{"compound": "aqueous [Al(C6H16NO3)(OH)(H2O)4]³⁺", "system": "octahedral, singlet, ligand bound by 1 alcohol OH, protonated at alcohol O ×2, amine N and coordinated alcohol O; ligand, in any protonation state: triethanolamine", "method": "B3LYP-D4/C-PCM with no outer waters", "bond length from Al to the ligand's alcohol OH [Å]": 1.988, "Al–O_OH distance [Å]": 1.788, "shortest Al–O(aqua) bond length [Å]": 1.900, "longest Al–OH2 bond length [Å]": 1.952}